Simulation summary

Mg-doped wurtzite ZnO with Mg on 75% of cation sites (stress-free, one quasi-random Mg36Zn12O48 cell, uniform polarization reversal through the layered hexagonal structure) was studied in r2SCAN+rVV10, where its volume per cation site (TS) equals 22.94 Å^3, its (c/a)_TS equals 1.413 and its calculated energy band gap (at the transition state) equals 3.15 eV.